First-principles data

Within GGA-PBEsol, MAX-phase Ti2AlN (+1% biaxial strain in the (10-10) plane, other dimensions held) is found to have a DOS near EF (about ±0.2 eV) of 0.473 states/eV per atom, a strain energy per atom of 3.244 meV/atom and an average in-plane stress (σxx + σyy)/2 (tensile > 0) of 3.900 GPa. Within r²SCAN, Ta2Nb2V3N7 in C2/m (+1.2% biaxial strain in the (001) plane) is found to have a length of lattice vector a of 13.37 angstrom, a cell parameter along the b axis of 3.075 angstrom, a lattice constant c of 7.469 angstrom, a theoretical density of 9.367 g/cm³, a mean nearest-neighbour (NN) spacing of 2.069 angstrom and a distance from nitrogen to the closest atom in its first coordination shell of 1.988 angstrom. Ti2W3 in Fmmm (-0.75% biaxial strain in the (010) plane) was studied in PET-MAD-S 1.6 (machine-learned potential), where its strain energy per atom equals 1.572 meV/atom and its average in-plane stress (σxx + σyy)/2 (tensile > 0) equals -2.142 GPa. Ga2AlN3 in Cc (-3% biaxial strain in the (001) plane) was studied in PET-MAD-S 1.6 (machine-learned potential), where its strain energy per atom equals 31.08 meV/atom and its average in-plane stress (σxx + σyy)/2 (tensile > 0) equals -15.78 GPa. Tl3ClBr2 in P-6m2 was studied in PET-OMat-S (machine-learned potential), where its V/N equals 37.3 A^3/atom. Within GLLB-SC, B6P in R-3m (-2% biaxial strain in the (10-10) plane) is found to have a computed direct band gap of 3.688 eV. GeSi3 in P3m1 (+1.2% biaxial strain in the (0001) plane) was studied in GGA-PBEsol, where its strain perpendicular to the (0001) plane equals -0.382 %. Within GGA-PBEsol, Mn2Ta2O7 in Fd-3m (remark: not the ground state) is found to have a theoretical density of 7.273 g/cm³, a mean nearest-neighbour (NN) spacing of 2.027 angstrom, a length of lattice vector a of 10.22 angstrom and a ⟨dNN⟩ (Mn site, 2-fold coordination) of 2.212 angstrom.